DFT results

r²SCAN predicts that orthorhombic As$_3$BiNb$_4$Sc$_4$ in Amm2 has a volume of 19 Å³/atom.

GGA-PBEsol predicts that cubic RhSSb in P2$_1$3 has a volume of 18 Å³/atom.

PET-OMat-S (machine-learned potential) predicts that orthorhombic Co$_2$MoNbSi$_2$ in Pmn2$_1$ has a volume of 13 Å³/atom.

AM05 predicts that monoclinic ordered In$_{0.75}$Ga$_{0.25}$Te$_{0.25}$Se$_{0.25}$S$_{0.5}$ in Pm has a volume of 26 Å³/atom.